Crystal	Case	Theory	Remark	Shortest Ni–O bond length [Å]	Maximum Ni–O bond length [Å]	Shortest Ni–Si_surf bond distance [Å]	Longest Ni–Si(surf) bond length [Å]	z coordinate relative to the highest non-hydrogen atom of the slab without adsorbate [Å]
(2×1)-reconstructed Si(100) surface with each dimer atom capped by one H	Ni atom (in C5H7NiO2; bonded to 2 O, and to 2 Si of the surface) of the adsorbed product of the step Si-H* + Ni(acac)2 → Si-Ni(acac)* + Hacac, adsorbate coverage of 0.85 per nm²	r2SCAN+rVV10	the product may have lower forms	1.84	1.90	2.11	2.37	1.0